Computed values

When a surface Mg atom (bonded to 5 O; level with the surface's top heavy atom; one of 16 alike) of bare MgO(100) is calculated with r²SCAN ΔSCF on r²SCAN+rVV10 geometries, the Mg 2p3/2 CLS relative to the substrate component is 0.73 eV, the initial-state part of BE(Mg 2p3/2) − BE(substrate Mg 2p3/2) is 0.47 eV and the relaxation contribution to the Mg 2p3/2 chemical shift with respect to the substrate peak is 0.26 eV.